Simulation summary

compound & space group & system & theory & result \\
\hline
AlB2-type B$_{2}$Mn & - & substitutional sulfur on the boron site, sublattice concentration 1/16 & GGA-PBEsol & density of electronic states g(E) within roughly 0.4 eV on either side of the Fermi level 0.432 states/eV per atom; net magnetic moment of the simulation cell (spin only) 0.004 μ_B; largest atomic spin magnetic moment 1.968 μ_B \\
orthorhombic AgCa$_{4}$Pd$_{3}$ & Pmm2 & - & GGA-PBEsol & density of electronic states g(E) within roughly 0.4 eV on either side of the Fermi level 0.362 states/eV per atom \\
τ-boride Al$_{3}$B$_{6}$Co$_{20}$ & - & substitutional sulfur on the boron site, sublattice concentration 1/6 & LDA & density of electronic states g(E) within roughly 0.4 eV on either side of the Fermi level 1.091 states/eV per atom; spin polarization around the Fermi energy -38.79 %; net magnetic moment of the simulation cell (spin only) 15.2 μ_B; largest atomic spin magnetic moment 1.137 μ_B \\
CaNi4O8 & R-3m & - & optB88-vdW & density of electronic states g(E) within roughly 0.4 eV on either side of the Fermi level 0.613 states/eV per atom; spin polarization around the Fermi energy 39.84 %; largest atomic spin magnetic moment 1.164 μ_B \\
hexagonal Ge$_{2}$Mn$_{3}$Sn & P6/mmm & substitutional aluminum on the tin site, sublattice concentration 1/6 & r²SCAN & density of electronic states g(E) within roughly 0.4 eV on either side of the Fermi level 0.447 states/eV per atom; spin polarization around the Fermi energy -28.34 %; net magnetic moment of the simulation cell (spin only) 40.23 μ_B; largest atomic spin magnetic moment 2.688 μ_B \\
TaW5Mo2 & I4/mmm & - & MS-PBEl & density of electronic states g(E) within roughly 0.4 eV on either side of the Fermi level 0.432 states/eV per atom \\
rhombohedral Al$_{4}$MnPt$_{2}$ & R$\bar{3}$m & neutral native aluminum interstitial, 28-atom simulation cell & PBEsol+SOC & density of electronic states g(E) within roughly 0.4 eV on either side of the Fermi level 0.563 states/eV per atom; net magnetic moment of the simulation cell (spin only) 6.99 μ_B; largest atomic spin magnetic moment 2.408 μ_B; largest orbital moment magnitude on any atom 0.043 μ_B \\
trigonal Mo$_{3}$Se$_{6}$TaTe$_{2}$ & P3m1 & substitutional scandium on the molybdenum site (site 2 of 3), sublattice concentration 1/9 & r2SCAN+rVV10 & density of electronic states g(E) within roughly 0.4 eV on either side of the Fermi level 0.317 states/eV per atom; spin polarization around the Fermi energy -0.70 %; largest atomic spin magnetic moment 0.355 μ_B \\